Computed values

The reaction GeCl4(g) → GeCl3* + Cl* (dissociative adsorption) at the two atoms of one dimer (bare Si and bare Si) on otherwise H-passivated Si(001)-2×1 surface (2.36 nm² slab cell) was studied in transition-state theory on rev-vdW-DF2//r²SCAN+rVV10 (remark: r2SCAN+rVV10 missed its lab check on barriers), where its log10[k(800 °C)/s⁻¹], starting from the adsorbed state equals 11.5 and its log10[k(1000 °C)/s⁻¹], starting from the adsorbed state equals 11.6. Within DD-RSH-CAM, lead-site antimony (Sb_Pb) in ordered PbZr0.5Ti0.5O3 [R3m, #160] (Wyckoff 3a site, 9-fold coordinated by O, mean neighbour distance 2.77 Å) (remark: this charge state isn't settled) is found to have a r_min(Sb–O), charge state q = -1 of 2.08 Å and an off-center displacement of Sb (charge state -1) of 0.25 Å. the reaction Ti(NH2)CpCl2* → TiCpCl2* + NH2* on N/Ti-terminated TiN(100) was studied in optB88-vdW//rev-vdW-DF2 (remark: the same calculation in rev-vdW-DF2 missed its lab check), where its intrinsic activation energy of the surface step, from the adsorbed reactant equals 0.78 eV. oxygen vacancy near the a-SiO2/a-InGaZnO4 interface (6.4 Å into the amorphous InGaZnO4 from interface 1, total charge 0, reaction: the O vacancy + H2 → 2 H on its cations) was studied in HSE06 + transition-state theory with a kT/h prefactor (remark: one path at one site in one model; not checked against measurements), where its log10(k_reverse [s⁻¹]) at 125 °C, incl. ZPE equals -3.5 and its log10(k_reverse [s⁻¹]) at 400 °C, incl. ZPE equals 3.4. the step CoH* + H* → Co* + H2* on the Al/Co-terminated CoAl(110) surface was studied in harmonic transition-state theory on r²SCAN+rVV10//rev-vdW-DF2 (remark: the same calculation in rev-vdW-DF2 missed its lab check on barriers; the energy of spin polarization is rev-vdW-DF2's; the program warned about an electronic state; may be too high, as its change with spin is borrowed; probably too high; only an estimate, as no saddle converged; the slab's lower magnetic state isn't used), where its log10 of the forward rate constant in site⁻¹ s⁻¹ at 200 °C and unit coverages equals 1.4, its log10 of the forward rate constant in site⁻¹ s⁻¹ at 300 °C and unit coverages equals 4.1, its log10 of the forward rate constant in site⁻¹ s⁻¹ at 400 °C and unit coverages equals 6.0 and its log10 of the reverse rate constant in s⁻¹ at 300 °C, per site at unit coverages equals 12.8. Within rev-vdW-DF2, star-C4 adsorbed on Ni/Si-terminated NiSi(111) (star-C4: three bare carbon atoms around a fourth) (remark: the surface itself rearranges) is found to have a shortest interfacial C–Si bond, adsorbate C to surface Si of 1.84 Å, a shortest interfacial C–Ni bond, adsorbate C to surface Ni of 1.91 Å and a maximum C–C bond distance in the adsorbate of 1.47 Å. the aqueous cleavage of the Si-O bond of SiH(OSiH3)2-OSiH3 (a cluster model of hydrogen silsesquioxane) by H3PO4 (3 further explicit waters, etchant at 1 mol/L, associative path) was studied in r²SCAN-D4/SMD//B3LYP-D4 (remark: this method missed its lab check), where its G(reactant complex) − G(separated reactants) at 25 °C equals 30.5 kJ/mol, its first transition-state free energy referenced to the reactants at infinite separation (silicon–oxygen bond formation, 25 °C) equals 70.5 kJ/mol, its Gibbs free energy of the intermediate (adduct) relative to the separated reactants at 25 °C equals 65.8 kJ/mol and its ΔG of the product complex vs. separated reactants (25 °C) equals 22.2 kJ/mol. Within PW6B95-D3(BJ)//ωB97X-D3(BJ), the gas-phase abstraction Cu(iPr-amd) + CH3 → Cu(CH3CH(CH2)NC(CH3)NCH(CH3)CH3) + CH4 (iPr-amd: N,N'-diisopropylacetamidinate) (remark: the same calculation in ωB97M-V missed its lab check on transition metals' reaction enthalpies) is found to have an enthalpy of reaction at 298 K of -54.4 kJ/mol.